Computed values

Cd(pyrazine)2SnF6; r²SCAN-D4; E_b(CO2): 50.5 kJ/mol; E_b(C2H2): 48.9 kJ/mol